DFT results

* Cd<sub>3</sub>SbBr<sub>3</sub> (space group Pm-3m): DFT (PBEsol) density of states within about 0.4 eV of the Fermi energy 0.211 states/eV per atom, VRH shear modulus G 18.36 GPa, isotropic Young's modulus in the Voigt–Reuss–Hill (VRH) scheme 48.74 GPa, second-order elastic constant C<sub>11</sub> 90.56 GPa, second-order elastic constant C<sub>12</sub> 25.29 GPa, second-order elastic constant C<sub>44</sub> 12.24 GPa
* Ba<sub>5</sub>LaO<sub>6</sub> (space group C2/m), neutral O monovacancy (V<sub>O</sub>) (site 1 of 2), 36 atoms/cell: r2SCAN+D3(BJ)-ATM density of states within about 0.4 eV of the Fermi energy 0.270 states/eV per atom